Calculated properties

| Formula | Case | Method | Cr–N(amino) WBI | WBI_min(Cr–OH2) | Greatest Cr–Ow Wiberg index among the water ligands |
|---|---|---|---|---|---|
| aqueous [Cr(C2H8N2)(H2O)4]³⁺ | octahedral, quartet, ligand bound by 2 amine N; ligand, in any protonation state: ethylenediamine | ωB97M-V/SMD//B3LYP-D4 with no outer waters | 0.44 | 0.31 | 0.35 |